DFT results

- HfTiPd6Zn4 (space group I4/mmm, #139): DFT-PBEsol (remark: doubtful: the cell and its end members may not have kept one structure) enthalpy of mixing ΔH_mix from the P4/mmm end members TiPd3Zn2 and HfPd3Zn2 -2.228 meV/atom